Relaxed structures from a DFT study of these cases:
- an O vacancy with 2 N in place of 2 O beside it near the interface of amorphous Al2O3 on amorphous SiO2
- an O vacancy near the interface of amorphous Al2O3 on amorphous SiO2

They can include metastable forms and reference structures, such as a clean host or a free molecule. Learned potentials proposed many of the starting structures, and made any amorphous part.

A periodic cell (Al52N2O145Si35, charge -1, net moment 1 μB), relaxed in r2SCAN:
234
Lattice="11 0 0 0 11 0 0 0 24.3453" pbc="T T T"
Al 2.393 8.425 0.058
Al 5.341 0.992 0.158
Al 2.489 2.916 0.166
O 2.873 6.333 0.216
Si 7.125 7.408 0.254
O 1.04 1.948 0.379
Si 8.884 5.136 0.419
O 4.205 8.677 0.353
O 4.059 2.152 0.525
Al 5.98 4.809 0.6
O 2.433 10.289 0.615
Al 0.928 0.205 0.771
Al 10.499 2.79 0.861
O 7.631 4.338 1.14
O 9.401 1.534 1.183
O 6.06 6.539 1.181
O 8.088 8.31 1.245
Al 9.845 7.752 1.253
O 9.538 6.027 1.643
O 1.876 8.008 1.705
Al 3.886 9.954 1.661
O 5.143 0.191 1.765
O 2.623 3.697 1.789
Al 2.373 6.319 1.955
O 5.417 4.092 2.081
Al 4.151 2.937 2.208
O 10.901 3.533 2.404
O 0.636 10.855 2.508
Al 8.495 1.277 2.597
O 10.527 8.522 2.615
Al 7.396 9.098 2.832
O 7.486 10.841 2.814
O 1.157 5.536 2.928
Al 5.41 6.799 2.925
O 5.757 8.504 2.878
Al 1.266 9.18 2.91
Al 7.112 4.114 3.018
Al 10.291 5.132 3.006
O 7.065 2.273 3.123
Al 1.493 3.697 3.221
O 3.668 6.45 3.208
O 3.07 9.863 3.211
Al 5.915 0.861 3.311
O 4.4 1.986 3.66
O 8.734 4.393 3.687
Al 0.319 0.865 3.925
O 1.636 2.011 3.915
O 6.34 5.619 3.904
O 9.612 1.382 3.967
O 8.37 8.345 4.053
O 10.166 6.253 4.334
Al 10.199 7.978 4.349
O 2.748 4.09 4.448
O 0.995 8.523 4.537
Al 3.837 10.299 4.73
O 5.528 10.831 4.739
Al 3.019 5.772 4.835
Al 3.135 2.352 5.023
Al 9.426 2.383 5.429
O 10.839 3.416 5.393
Al 9.146 5.18 5.384
O 0.238 10.882 5.436
O 2.964 0.549 5.619
Al 6.218 5.929 5.742
O 3.563 8.826 5.667
Al 7.885 8.205 5.777
O 4.402 5.731 5.852
O 7.983 6.377 5.997
O 6.088 7.74 6.024
Al 1.87 8.343 6.023
O 7.981 10.047 6.03
O 8.359 3.633 6.057
O 2.004 6.605 6.181
O 9.825 8.337 6.158
Al 6.506 10.998 6.287
Al 9.68 10.432 6.442
Al 1.546 0.189 6.61
O 9.502 1.242 6.737
O 6.549 1.629 6.706
O 3.532 2.972 6.695
O 10.295 5.523 6.762
Al 4.769 8.489 6.9
Al 10.986 3.96 7.046
O 6.1 4.562 6.958
Al 7.12 3.155 7.187
Al 4.362 4.537 7.3
O 1.674 9.556 7.368
O 5.769 9.866 7.375
O 1.24 1.534 7.651
O 1.564 4.261 7.675
Al 9.846 6.985 7.652
Al 1.867 5.958 7.935
O 10.081 10.428 8.15
Al 2.483 2.803 8.236
Al 10.405 1.3 8.443
O 10.123 3.161 8.382
O 3.583 5.851 8.376
O 0.497 7.046 8.464
O 8.791 8.225 8.536
O 3.962 8.73 8.506
O 8.79 5.778 8.793
O 7.36 3.434 8.959
O 4.309 3.597 8.988
Al 2.433 9.446 9.018
Al 5.661 9.385 9.107
Al 8.868 9.905 9.339
Al 8.991 4.101 9.354
Al 7.768 7.082 9.375
O 6.071 7.577 9.44
O 5.167 0.059 9.673
Al 5.856 3.606 9.885
O 7.206 9.741 9.913
O 2.628 10.931 9.908
N 8.411 0.947 9.994
O 1.988 2.794 9.953
N 0.059 0.884 10.144
O 1.724 5.501 10.125
Al 3.733 5.296 10.161
Al 0.673 6.961 10.244
O 1.899 8.285 10.335
Al 6.734 0.443 10.489
O 5.582 5.184 10.57
Al 1.669 1.257 10.79
Si 9.7 0.564 10.991
O 9.715 4.196 10.95
O 7.777 6.818 11.112
O 3.983 6.861 11.118
Al 4.093 10.883 11.071
O 6.027 2.418 11.178
Al 5.856 6.881 11.197
O 10.308 7.458 11.161
Al 1.478 3.986 11.262
Si 2.97 8.025 11.613
O 3.273 4.175 11.714
O 3.781 9.346 11.818
O 5.802 10.998 11.985
O 3.115 1.004 12.07
Si 9.036 7.2 12.107
O 0.928 2.415 12.235
O 7.608 4.045 12.449
Si 9.181 4.41 12.467
O 0.886 5.097 12.523
O 9.756 0.935 12.584
Si 6.44 2.996 12.672
O 2.051 7.473 12.813
O 6 7.738 12.758
O 9.27 5.911 13.04
O 8.539 8.395 13.078
Si 10.685 2.089 13.259
Si 3.662 4.04 13.301
O 5.262 3.854 13.387
Si 6.069 0.297 13.545
O 9.857 3.43 13.534
Si 1.64 6.059 13.54
O 6.874 1.718 13.587
Si 3.218 1.138 13.703
Si 7.04 8.442 13.758
O 3.048 2.714 14.033
O 3.029 5.332 14.059
O 4.632 0.569 14.232
O 6.803 10.02 14.162
O 2.118 0.211 14.43
O 0.662 6.464 14.749
O 0.008 1.593 14.763
O 7.049 7.714 15.216
Si 1.004 0.609 15.534
O 0.28 10.314 16.136
Si 10.973 6.534 16.183
O 9.813 5.424 16.439
O 10.291 7.982 16.452
O 1.714 1.368 16.751
Si 6.871 7.84 16.807
O 5.397 7.31 17.232
O 1.14 6.316 17.271
Si 10.68 9.326 17.256
O 7.108 9.415 17.264
O 7.79 6.721 17.535
O 8.148 1.197 17.584
O 1.693 3.777 17.661
Si 8.847 5.527 17.744
O 3.206 8.344 17.928
O 8.196 4.024 17.955
O 9.452 10.004 18.038
Si 7.961 10.593 18.041
Si 1.825 2.238 18.078
Si 1.855 5.268 18.246
O 3.416 5.707 18.269
Si 4.221 7.128 18.29
O 0.695 8.956 18.446
Si 8.01 2.525 18.577
O 3.273 1.983 18.767
O 9.744 6.086 18.985
Si 2.188 8.989 18.997
O 0.725 1.746 19.189
O 6.525 2.292 19.223
O 2.583 10.512 19.259
O 7.264 10.758 19.509
O 1.111 5.261 19.699
O 9.053 2.424 19.838
O 4.717 7.267 19.846
Si 3.311 0.799 19.874
Si 6.329 0.943 20.125
O 4.815 0.42 20.181
Si 10.666 5.753 20.279
O 2.332 8.106 20.35
Si 0.795 1.42 20.794
O 2.389 1.273 21.147
O 9.716 4.706 21.056
Si 3.665 7.519 21.066
Si 9.563 3.137 21.219
O 10.994 0.113 21.28
O 10.981 6.835 21.404
O 6.64 1.283 21.641
O 0.058 2.615 21.587
O 3.37 6.196 21.932
O 4.309 8.636 22.041
O 9.937 8.991 22.134
O 8.523 2.851 22.416
Si 10.138 10.529 22.547
Si 0.019 7.88 22.627
O 8.712 0.255 22.744
Si 7.706 1.51 22.818
O 1.536 8.356 22.927
O 2.483 4.065 23.259
Si 3.421 5.364 23.319
Si 5.06 9.141 23.35
O 5.134 10.712 23.385
O 6.473 8.353 23.499
O 4.954 4.906 23.604
O 8.005 6.226 23.881
O 10.885 10.53 23.96
O 10.497 7.383 24.072
O 6.856 1.736 24.167
O 9.988 4.152 24.22

A periodic cell (Al52N2O145Si35, charge -1, net moment 1 μB), relaxed in r2SCAN:
234
Lattice="11 0 0 0 11 0 0 0 24.3453" pbc="T T T"
Al 2.337 8.704 0.032
Al 2.502 2.907 0.144
Al 5.338 0.98 0.161
Si 7.104 7.382 0.187
O 2.973 6.137 0.285
O 4.16 8.658 0.274
O 1.03 1.976 0.371
Si 8.891 5.147 0.423
O 4.072 2.152 0.516
Al 5.99 4.769 0.569
O 2.507 10.384 0.663
Al 0.972 0.255 0.811
Al 10.504 2.812 0.882
O 7.641 4.341 1.139
O 6.056 6.518 1.14
O 9.405 1.554 1.183
Al 9.806 7.777 1.209
O 8.039 8.327 1.168
O 1.83 8.037 1.603
O 9.518 6.056 1.652
O 5.156 0.199 1.768
O 2.606 3.646 1.788
Al 4.103 9.772 1.771
Al 2.343 6.354 1.897
O 5.407 4.093 2.064
Al 4.146 2.923 2.197
O 10.881 3.548 2.443
O 0.636 10.886 2.524
Al 8.483 1.275 2.581
O 5.589 8.589 2.643
O 10.47 8.561 2.571
Al 7.314 9.112 2.743
Al 5.353 6.813 2.838
O 7.478 10.84 2.791
O 1.162 5.555 2.924
Al 1.258 9.201 2.86
Al 7.086 4.128 3
Al 10.275 5.159 3.016
O 7.06 2.285 3.1
Al 1.501 3.701 3.204
O 3.625 6.505 3.176
O 3.06 9.824 3.195
Al 5.899 0.89 3.3
O 4.396 2.014 3.678
O 8.692 4.44 3.685
Al 0.305 0.891 3.949
O 1.634 2.026 3.929
O 6.261 5.668 3.879
O 8.193 8.224 3.937
O 9.574 1.345 3.972
Al 10.148 7.986 4.271
O 10.162 6.246 4.382
O 0.974 8.502 4.45
O 2.739 4.104 4.454
O 5.485 10.769 4.634
Al 3.791 10.295 4.711
Al 2.955 5.806 4.768
Al 3.117 2.373 5.043
Al 9.071 5.173 5.379
O 0.259 10.873 5.425
Al 9.342 2.273 5.473
O 10.797 3.237 5.496
O 2.978 0.563 5.633
O 3.494 8.808 5.632
Al 6.128 5.967 5.717
Al 7.865 8.183 5.714
O 4.295 5.817 5.864
O 9.752 8.505 5.937
O 8.322 3.599 6.048
O 7.909 6.349 6
O 6.046 7.766 6.035
Al 1.793 8.332 5.954
O 7.883 10.018 5.979
O 1.839 6.58 6.072
Al 6.459 0.01 6.168
O 6.485 1.681 6.391
Al 9.628 10.306 6.368
Al 1.559 0.128 6.584
O 9.438 1.089 6.75
O 3.426 3.017 6.78
O 10.166 5.391 6.833
O 5.982 4.592 6.938
Al 4.715 8.538 6.867
Al 6.992 3.155 7.084
Al 10.787 3.789 7.138
Al 4.228 4.636 7.324
O 5.603 9.999 7.26
O 1.658 9.492 7.356
O 1.195 1.412 7.68
O 1.358 4.203 7.745
Al 1.624 5.923 7.735
Al 9.648 6.445 8.098
O 10.027 10.227 8.118
Al 2.301 2.769 8.246
O 3.279 5.917 8.339
Al 10.432 1.086 8.397
O 10.041 2.892 8.452
O 4.015 8.727 8.495
O 0.336 6.882 8.556
O 8.627 7.811 8.629
O 7.176 3.197 8.839
Al 2.476 9.389 8.988
Al 5.744 9.592 9.006
O 4.236 3.864 9.081
O 8.696 5.329 9.125
Al 8.916 9.49 9.245
O 7.381 10.29 9.365
O 5.16 0.19 9.64
Al 7.489 6.605 9.55
Al 8.87 3.381 9.697
O 6.174 7.962 9.691
Al 5.846 3.806 9.809
O 2.616 10.862 9.904
O 1.887 2.71 9.98
N 10.984 0.673 10.147
Al 3.412 5.258 10.112
O 6.088 5.5 10.207
O 1.591 5.424 10.32
Al 0.668 6.923 10.307
O 1.947 8.187 10.264
Al 6.766 0.763 10.358
N 8.396 1.618 10.486
Al 1.619 1.139 10.808
O 10.125 3.996 11.029
Al 4.135 10.853 11.04
Si 9.61 0.608 11.05
O 5.878 2.602 11.114
O 4.035 6.734 11.098
O 10.345 7.496 11.231
Al 1.21 3.882 11.316
O 7.804 6.931 11.258
Al 5.856 7.112 11.276
Si 3.011 7.938 11.548
O 3.294 4.166 11.658
O 3.856 9.253 11.711
O 5.935 0.042 11.865
O 3.132 0.929 12.049
O 7.782 4.029 12.132
Si 9.092 7.176 12.197
O 0.909 2.234 12.287
Si 6.519 3.115 12.537
Si 9.366 4.309 12.458
O 9.872 0.656 12.678
O 2.043 7.362 12.704
O 0.924 4.888 12.766
O 6.013 7.888 12.851
O 9.394 5.816 13.024
Si 3.782 4.1 13.208
O 8.643 8.325 13.242
Si 10.678 1.907 13.337
O 5.414 4.081 13.252
Si 6.192 0.369 13.429
O 6.905 1.84 13.472
O 9.782 3.228 13.562
Si 1.71 5.997 13.583
Si 3.325 1.151 13.662
Si 7.12 8.532 13.823
O 3.265 2.739 13.952
O 3.162 5.366 14.031
O 4.743 0.538 14.126
O 6.984 10.147 14.099
O 2.241 0.275 14.469
O 0.786 6.508 14.799
O 0.041 1.514 14.856
O 7.044 7.828 15.28
Si 1.118 0.584 15.585
Si 0.033 6.538 16.206
O 0.463 10.242 16.159
O 9.856 5.435 16.43
O 10.339 7.979 16.48
O 1.789 1.359 16.809
Si 6.897 7.876 16.871
O 1.167 6.299 17.323
O 5.436 7.314 17.282
Si 10.748 9.324 17.269
O 7.133 9.441 17.351
O 7.84 6.742 17.541
O 8.176 1.23 17.605
O 1.733 3.76 17.716
Si 8.885 5.535 17.738
O 3.224 8.331 17.948
O 8.22 4.04 17.952
O 9.514 10.062 17.983
Si 1.877 2.224 18.14
Si 8.017 10.629 18.071
Si 1.89 5.255 18.292
O 3.451 5.694 18.295
Si 4.245 7.121 18.32
O 0.71 8.957 18.503
Si 8.039 2.553 18.601
O 3.32 1.967 18.834
O 9.783 6.062 18.988
Si 2.211 8.969 19.029
O 0.772 1.72 19.239
O 6.561 2.311 19.26
O 2.639 10.479 19.326
O 7.358 10.795 19.557
O 1.145 5.249 19.744
Si 3.363 0.774 19.932
O 9.09 2.462 19.858
O 4.742 7.254 19.873
O 4.878 0.411 20.216
Si 6.385 0.957 20.162
Si 10.693 5.754 20.293
O 2.331 8.042 20.35
Si 0.84 1.417 20.848
O 9.752 4.723 21.101
Si 3.676 7.507 21.08
O 2.434 1.25 21.202
Si 9.601 3.152 21.25
O 0.032 0.124 21.355
O 10.98 6.88 21.379
O 0.097 2.627 21.612
O 6.695 1.294 21.676
O 3.414 6.212 21.983
O 4.276 8.71 21.978
O 9.927 9.015 22.178
O 8.565 2.862 22.453
Si 0.014 7.889 22.624
Si 10.168 10.541 22.616
O 8.755 0.28 22.837
Si 7.738 1.53 22.871
O 1.53 8.38 22.918
O 2.549 3.997 23.188
Si 3.483 5.299 23.322
Si 5.048 9.135 23.298
O 6.429 8.285 23.416
O 5.202 10.696 23.384
O 5.033 4.834 23.528
O 8.014 6.208 23.853
O 10.945 10.498 24.02
O 10.489 7.356 24.053
O 6.855 1.754 24.198
O 10.018 4.179 24.245

A periodic cell (Al52N2O145Si35, charge -1, net moment 1 μB), relaxed in r2SCAN:
234
Lattice="11 0 0 0 11 0 0 0 24.3453" pbc="T T T"
Al 2.391 8.426 0.041
Al 5.362 0.991 0.124
Al 2.502 2.902 0.137
O 2.887 6.337 0.199
Si 7.123 7.397 0.237
O 4.198 8.704 0.346
O 1.047 1.943 0.352
Si 8.893 5.134 0.401
O 4.078 2.149 0.488
Al 5.995 4.8 0.575
O 2.398 10.299 0.585
Al 0.887 0.208 0.761
Al 10.518 2.791 0.847
O 7.646 4.329 1.121
O 9.444 1.516 1.175
O 6.064 6.525 1.167
Al 9.843 7.748 1.222
O 8.087 8.298 1.226
O 9.541 6.023 1.63
Al 3.847 10.001 1.621
O 5.148 0.187 1.724
O 1.88 8.005 1.689
O 2.64 3.679 1.762
Al 2.388 6.321 1.936
O 5.433 4.088 2.059
Al 4.172 2.928 2.175
O 10.919 3.513 2.401
O 0.621 10.854 2.502
Al 8.52 1.251 2.577
O 10.523 8.512 2.584
Al 7.407 9.078 2.826
O 7.51 10.817 2.761
O 1.174 5.52 2.895
Al 5.429 6.761 2.917
O 5.79 8.453 2.918
Al 1.262 9.182 2.886
Al 7.131 4.09 2.996
Al 10.312 5.121 2.976
O 7.089 2.256 3.076
Al 1.524 3.681 3.194
O 3.684 6.421 3.191
O 3.065 9.882 3.179
Al 5.934 0.853 3.261
O 4.424 1.989 3.629
O 8.755 4.372 3.672
Al 0.332 0.869 3.926
O 1.669 1.992 3.885
O 6.355 5.583 3.912
O 9.606 1.343 3.978
O 8.383 8.312 4.044
O 10.194 6.22 4.324
Al 10.199 7.949 4.314
O 2.762 4.074 4.439
O 0.971 8.504 4.501
O 5.562 10.809 4.643
Al 3.881 10.259 4.701
Al 3.046 5.751 4.819
Al 3.167 2.326 4.999
O 10.876 3.281 5.427
Al 9.162 5.134 5.355
O 0.262 10.872 5.436
Al 9.421 2.314 5.461
O 3.522 8.711 5.514
O 2.999 0.516 5.589
Al 6.25 5.893 5.754
Al 7.909 8.167 5.771
O 4.426 5.726 5.853
O 8.02 6.338 5.982
Al 1.846 8.293 5.972
O 7.976 9.992 6.034
O 8.385 3.604 6.064
O 6.131 7.69 6.127
O 9.845 8.302 6.144
O 1.999 6.557 6.16
Al 6.513 10.984 6.244
Al 9.699 10.376 6.428
O 6.566 1.644 6.546
Al 1.599 0.138 6.586
O 3.549 2.947 6.687
O 10.323 5.446 6.733
O 9.502 1.172 6.776
Al 4.673 8.394 6.782
Al 0.011 3.89 7.047
O 6.122 4.548 6.994
O 5.404 9.963 7.083
Al 7.123 3.116 7.176
Al 4.373 4.514 7.3
O 1.733 9.501 7.329
Al 9.853 6.879 7.628
O 1.294 1.45 7.69
O 1.579 4.208 7.699
Al 1.873 5.914 7.911
O 10.192 10.356 8.134
Al 2.543 2.776 8.271
Al 10.534 1.239 8.397
O 10.144 3.085 8.378
O 3.589 5.837 8.354
O 3.999 8.609 8.439
O 0.491 6.964 8.466
O 8.815 8.088 8.51
O 8.748 5.671 8.76
Al 5.7 9.502 8.795
O 7.306 10.397 8.754
O 7.37 3.279 8.978
O 4.302 3.575 8.987
Al 2.504 9.388 8.985
Al 8.894 9.739 9.148
Al 8.995 4.015 9.35
Al 7.794 6.99 9.41
O 6.272 7.918 9.579
O 5.217 10.826 9.802
Al 5.857 3.624 9.907
O 2.584 10.882 9.906
O 1.964 2.718 9.966
O 1.78 5.474 10.15
N 10.815 0.882 10.205
Al 3.762 5.354 10.156
Al 0.71 6.922 10.25
O 1.942 8.247 10.301
O 5.651 5.32 10.386
Al 6.955 0.039 10.51
Al 1.549 1.192 10.793
O 9.699 4.156 10.935
N 8.599 10.158 10.912
O 4.038 6.91 11.131
O 10.34 7.436 11.146
Al 4.101 10.832 11.139
Si 9.537 0.508 11.203
O 7.816 6.789 11.15
Al 5.898 7.007 11.209
O 5.859 2.589 11.293
Al 1.553 3.937 11.281
Si 2.96 8.021 11.633
O 3.344 4.205 11.723
O 3.689 9.359 11.959
O 5.864 10.998 11.995
O 3.092 0.978 12.059
Si 9.089 7.19 12.133
O 0.938 2.372 12.233
O 7.598 4.109 12.463
Si 9.186 4.386 12.455
O 0.898 5.001 12.541
Si 6.412 3.084 12.731
O 9.902 0.802 12.772
O 1.992 7.398 12.751
O 6.057 7.859 12.753
O 9.36 5.878 13.025
O 8.621 8.321 13.183
Si 10.739 2.079 13.323
Si 3.698 4.072 13.331
Si 6.128 0.339 13.548
O 9.824 3.371 13.51
O 5.294 3.984 13.511
Si 1.61 6.012 13.539
O 6.867 1.791 13.62
Si 3.243 1.129 13.684
Si 7.109 8.5 13.786
O 3.096 2.712 14.003
O 3.007 5.335 14.085
O 4.66 0.555 14.203
O 6.913 10.089 14.174
O 2.142 0.223 14.442
O 0.635 6.454 14.733
O 0.133 1.733 14.854
O 7.03 7.763 15.236
Si 1.061 0.641 15.568
O 0.264 10.367 16.127
Si 10.958 6.545 16.172
O 9.785 5.452 16.43
O 10.31 8.008 16.438
O 1.818 1.314 16.81
Si 6.856 7.868 16.825
O 5.387 7.317 17.232
Si 10.682 9.358 17.239
O 1.128 6.303 17.254
O 7.082 9.439 17.297
O 8.142 1.215 17.586
O 1.712 3.761 17.65
O 7.782 6.752 17.551
Si 8.83 5.548 17.743
O 3.196 8.353 17.92
O 8.184 4.043 17.958
O 9.445 10.015 18.025
Si 1.867 2.234 18.107
Si 7.958 10.613 18.052
Si 1.851 5.26 18.226
O 3.408 5.714 18.256
Si 4.208 7.135 18.283
O 0.7 8.998 18.431
Si 8.004 2.543 18.577
O 3.3 2.013 18.835
O 9.741 6.094 18.98
Si 2.188 9.007 18.992
O 0.749 1.746 19.203
O 6.519 2.308 19.224
O 2.604 10.521 19.276
O 7.288 10.786 19.532
O 1.107 5.248 19.679
O 9.053 2.438 19.836
O 4.706 7.274 19.839
Si 3.328 0.801 19.912
Si 6.336 0.963 20.136
O 4.832 0.413 20.207
Si 10.669 5.751 20.263
O 2.32 8.112 20.338
Si 0.806 1.416 20.807
O 9.723 4.711 21.054
Si 3.651 7.522 21.056
O 2.395 1.258 21.183
Si 9.575 3.142 21.215
O 10.995 0.112 21.283
O 10.995 6.837 21.381
O 6.636 1.335 21.647
O 0.067 2.617 21.588
O 3.364 6.194 21.916
O 4.29 8.635 22.039
O 9.928 8.982 22.113
O 8.548 2.856 22.424
Si 10.125 10.519 22.534
Si 0.016 7.875 22.605
O 8.699 0.248 22.716
Si 7.719 1.521 22.814
O 1.528 8.358 22.915
O 2.488 4.065 23.244
Si 3.428 5.362 23.302
Si 5.058 9.142 23.336
O 5.154 10.713 23.351
O 6.462 8.337 23.484
O 4.962 4.903 23.583
O 8.003 6.215 23.863
O 10.49 7.362 24.043
O 10.851 10.508 23.958
O 6.882 1.737 24.172
O 10.009 4.155 24.215

A periodic cell (Al52N2O145Si35, charge -1, net moment 1 μB), relaxed in r2SCAN:
234
Lattice="11 0 0 0 11 0 0 0 24.3453" pbc="T T T"
Al 5.343 0.984 0.145
Al 2.487 2.899 0.149
Al 2.382 8.425 0.05
O 2.868 6.326 0.202
Si 7.124 7.401 0.249
O 1.035 1.937 0.373
Si 8.885 5.132 0.415
O 4.193 8.681 0.352
O 4.059 2.143 0.511
Al 5.98 4.799 0.588
O 2.411 10.29 0.607
Al 0.901 0.199 0.779
Al 10.501 2.785 0.861
O 7.632 4.332 1.132
O 9.415 1.519 1.19
O 6.057 6.529 1.17
Al 9.844 7.745 1.248
O 8.087 8.3 1.243
O 9.534 6.021 1.644
Al 3.861 9.966 1.644
O 5.138 0.178 1.748
O 1.861 7.999 1.693
O 2.621 3.685 1.77
Al 2.367 6.311 1.937
O 5.417 4.086 2.071
Al 4.151 2.931 2.193
O 10.899 3.521 2.409
O 0.623 10.842 2.517
Al 8.501 1.26 2.599
O 10.519 8.504 2.619
Al 7.399 9.082 2.835
O 7.49 10.824 2.8
O 1.161 5.524 2.921
Al 5.409 6.779 2.912
O 5.769 8.475 2.898
Al 1.254 9.167 2.906
Al 7.113 4.1 3.009
Al 10.293 5.124 3
O 7.068 2.261 3.103
Al 1.5 3.678 3.204
O 3.665 6.436 3.185
O 3.063 9.846 3.199
Al 5.915 0.852 3.285
O 4.403 1.976 3.642
O 8.734 4.383 3.682
Al 0.318 0.854 3.941
O 1.644 1.99 3.897
O 6.338 5.606 3.901
O 9.601 1.35 3.986
O 8.371 8.328 4.061
O 10.175 6.229 4.343
O 2.751 4.071 4.429
Al 10.194 7.955 4.355
O 0.984 8.508 4.534
Al 3.849 10.267 4.713
O 5.535 10.806 4.691
Al 3.01 5.756 4.804
Al 3.14 2.332 5.008
O 10.857 3.318 5.432
Al 9.138 5.149 5.377
Al 9.419 2.327 5.468
O 0.249 10.861 5.451
O 2.979 0.521 5.603
O 3.561 8.784 5.638
Al 6.209 5.919 5.738
O 4.39 5.73 5.828
Al 7.888 8.175 5.782
O 7.983 6.348 5.992
Al 1.872 8.312 6.007
O 8.365 3.607 6.059
O 6.1 7.717 6.096
O 7.977 10.009 6.053
O 1.981 6.572 6.155
O 9.814 8.304 6.181
Al 6.513 10.993 6.234
Al 9.684 10.38 6.459
Al 1.579 0.147 6.606
O 6.562 1.635 6.601
O 3.525 2.959 6.678
O 9.501 1.181 6.772
O 10.297 5.464 6.753
O 6.079 4.558 6.947
Al 4.748 8.486 6.9
Al 10.981 3.906 7.067
Al 7.092 3.148 7.159
Al 4.336 4.539 7.275
O 5.664 9.932 7.291
O 1.703 9.511 7.365
O 1.277 1.482 7.67
O 1.559 4.226 7.698
Al 9.836 6.878 7.683
Al 1.853 5.93 7.897
O 10.143 10.383 8.161
Al 2.519 2.789 8.266
Al 10.512 1.259 8.417
O 10.118 3.086 8.388
O 3.565 5.869 8.351
O 0.484 6.969 8.483
O 4.009 8.713 8.524
O 8.864 8.105 8.635
O 8.733 5.649 8.785
O 7.287 3.36 8.935
O 4.25 3.6 8.963
Al 2.467 9.403 9.022
Al 5.739 9.507 9.033
Al 8.948 3.947 9.401
Al 7.779 6.973 9.422
Al 9.055 9.741 9.378
O 7.357 10.115 9.506
O 6.191 7.773 9.568
O 5.157 0.084 9.694
Al 5.798 3.616 9.872
O 2.604 10.888 9.919
O 1.971 2.739 9.969
N 10.99 0.841 10.163
Al 3.711 5.329 10.155
O 1.757 5.465 10.165
Al 0.687 6.9 10.265
O 1.901 8.243 10.326
Al 6.745 0.555 10.498
O 5.586 5.252 10.453
N 8.302 1.404 10.618
Al 1.635 1.204 10.809
O 9.791 4.208 10.923
Si 9.654 0.631 11.111
O 3.997 6.873 11.135
Al 4.092 10.856 11.087
O 5.807 2.466 11.198
O 7.791 6.742 11.159
Al 5.858 6.924 11.218
O 10.323 7.389 11.193
Al 1.502 3.943 11.29
Si 2.954 8.013 11.629
O 3.306 4.174 11.72
O 3.738 9.342 11.864
O 5.827 10.942 11.959
O 3.105 0.97 12.075
O 0.952 2.382 12.247
Si 9.06 7.104 12.151
O 7.59 4.026 12.296
Si 9.177 4.319 12.418
Si 6.415 3.006 12.631
O 0.896 5.024 12.57
O 10.054 0.665 12.716
O 2.024 7.425 12.8
O 6.022 7.773 12.771
O 9.287 5.799 13.064
O 8.582 8.314 13.112
Si 10.749 2.007 13.308
Si 3.705 4.045 13.308
O 5.311 3.927 13.405
Si 6.102 0.284 13.512
O 9.759 3.256 13.454
O 6.848 1.734 13.553
Si 1.643 6.018 13.559
Si 3.248 1.113 13.701
Si 7.08 8.445 13.774
O 3.123 2.695 14.025
O 3.044 5.319 14.077
O 6.886 10.037 14.14
O 4.657 0.509 14.206
O 2.139 0.217 14.456
O 0.67 6.446 14.763
O 0.114 1.711 14.858
O 7.055 7.73 15.235
Si 1.053 0.632 15.579
O 0.268 10.352 16.141
Si 10.975 6.534 16.192
O 9.805 5.435 16.445
O 10.313 7.994 16.449
O 1.803 1.317 16.819
Si 6.87 7.846 16.825
O 5.398 7.303 17.235
O 1.134 6.303 17.288
Si 10.686 9.343 17.252
O 7.096 9.42 17.288
O 8.15 1.198 17.597
O 7.793 6.73 17.555
O 1.707 3.758 17.674
Si 8.843 5.529 17.754
O 3.208 8.343 17.927
O 8.195 4.025 17.966
O 9.45 9.998 18.041
Si 1.858 2.228 18.121
Si 7.963 10.594 18.056
Si 1.857 5.254 18.253
O 3.416 5.703 18.273
Si 4.219 7.124 18.29
O 0.706 8.981 18.441
Si 8.011 2.526 18.588
O 3.294 2.003 18.845
O 9.746 6.077 18.996
Si 2.195 8.994 18.997
O 0.743 1.736 19.219
O 6.525 2.29 19.233
O 2.605 10.511 19.278
O 7.279 10.762 19.531
O 1.115 5.243 19.707
O 4.717 7.265 19.846
Si 3.324 0.79 19.92
O 9.055 2.424 19.851
Si 6.336 0.944 20.141
O 4.829 0.404 20.215
Si 10.671 5.741 20.284
O 2.328 8.099 20.344
Si 0.8 1.402 20.822
O 9.726 4.698 21.072
Si 3.659 7.512 21.062
O 2.39 1.242 21.193
Si 9.572 3.13 21.232
O 10.989 0.099 21.3
O 10.986 6.83 21.401
O 0.062 2.601 21.608
O 6.642 1.304 21.654
O 3.365 6.186 21.922
O 4.298 8.625 22.044
O 9.92 8.975 22.141
O 8.537 2.846 22.436
Si 0.013 7.872 22.625
Si 10.123 10.512 22.558
O 8.7 0.243 22.75
Si 7.71 1.51 22.831
O 1.527 8.36 22.92
O 2.481 4.054 23.248
Si 3.417 5.354 23.308
Si 5.054 9.135 23.347
O 5.134 10.707 23.372
O 6.466 8.347 23.499
O 4.951 4.896 23.595
O 8.006 6.221 23.875
O 10.859 10.504 23.978
O 10.5 7.365 24.07
O 6.861 1.731 24.18
O 9.996 4.15 24.225
